First-principles data

GLLB-SC run on ordered HfSe1.25S0.75 [Pm] finished: directionally averaged hole effective mass (harmonic mean) = 0.337 m₀